Calculated properties

lanthanum thorium hydride (LaTh2H6) (I4/mmm) by DFT (r2SCAN) -> mass density 7.97 g cm⁻³, decomposition energy (negative if stable) 1 meV/atom, E_coh 3.95 eV per atom, density of states at the Fermi level 0.20 per eV per atom
CaSnO3 (calcium tin oxide) (R-3) by DFT (r2SCAN) -> mass density 5.14 g cm⁻³, decomposition energy (negative if stable) 13 meV/atom, E_coh 5.26 eV per atom [observed: CaSnO3 (perovskite type, Pnma): density = 5.572 g/cm³ (X-ray cell volume)]
Ba4MgTiNb2O12 (R-3m) by DFT (r2SCAN) -> mass density 6.17 g cm⁻³, decomposition energy (negative if stable) 2 meV/atom, E_coh 6.34 eV per atom
rubidium copper oxide (Rb3CuO2) (P4_12_12) by r2SCAN+U -> mass density 4.17 g cm⁻³, decomposition energy (negative if stable) 8 meV/atom
magnesium cadmium zinc oxide (MgCd2ZnO4) (Imma) by DFT (r2SCAN) -> mass density 6.98 g cm⁻³, decomposition energy (negative if stable) 77 meV/atom, E_coh 3.79 eV per atom
CdZn3Sb8 (C2) by DFT (r2SCAN) -> mass density 5.49 g cm⁻³, decomposition energy (negative if stable) 12 meV/atom, E_coh 2.23 eV per atom
sodium lithium tin sulfide (NaLiSnS2) (Cmc2_1) by rev-vdW-DF2 -> mass density 3.40 g cm⁻³, density of states at the Fermi level 0.076 per eV per atom
hexagonal InGaO3 (P63/mmc) by DFT (r2SCAN) -> mass density 6.69 g cm⁻³, decomposition energy (negative if stable) -2 meV/atom, E_coh 4.69 eV per atom
intermetallic Cs7Ag4 (C2/m) by DFT-PBEsol -> mass density 2.73 g cm⁻³, decomposition energy (negative if stable) 47 meV/atom, density of states at the Fermi level 0.75 per eV per atom
OsSi (F-43m) by r2SCAN+rVV10 -> mass density 9.58 g cm⁻³, decomposition energy (negative if stable) 1109 meV/atom, E_coh 5.97 eV per atom, density of states at the Fermi level 0.24 per eV per atom [observed: OsSi (P213): density = 13.704 g/cm³ (X-ray)]
platinum telluride (PtTe6) (R-3) by r2SCAN+rVV10 -> mass density 8.10 g cm⁻³, decomposition energy (negative if stable) 58 meV/atom, E_coh 3.15 eV per atom, density of states at the Fermi level 0.47 per eV per atom
intermetallic W2Re2Al3 (I4/mmm) by DFT (r2SCAN) -> mass density 13.27 g cm⁻³, decomposition energy (negative if stable) 62 meV/atom, E_coh 6.19 eV per atom, density of states at the Fermi level 0.25 per eV per atom
SbNF10 (P4/n) by r2SCAN+rVV10 -> mass density 3.42 g cm⁻³, E_coh 2.94 eV per atom
manganese antimonide (Mn3Sb) (I4/mmm) by DFT (r2SCAN) -> mass density 7.41 g cm⁻³, decomposition energy (negative if stable) 57 meV/atom, E_coh 3.13 eV per atom, density of states at the Fermi level 0.46 per eV per atom
mercury zinc sulfide (Hg2ZnS3) (Imm2) by r2SCAN+rVV10 -> mass density 6.69 g cm⁻³, decomposition energy (negative if stable) 38 meV/atom, E_coh 2.51 eV per atom
ZnB2Se4 (I-4) by DFT (r2SCAN) -> mass density 5.11 g cm⁻³, decomposition energy (negative if stable) 55 meV/atom, E_coh 3.76 eV per atom